DFT results

Compound & Space group & Case & Theory & Remark & Result \\
\hline
Bi₂YLi₃(101̄0) & P3̄m1, trigonal & 4.0 Å thick layer & PET-OMAD-S (machine-learned potential) & - & surface energy γ 0.87 J m⁻² \\
YNbSe4 & P2/m & W substituting for Nb, 1 in 4 & optB88-vdW & doubtful: it includes the strain energy of another functional's geometry & substitution energy 1.88 eV \\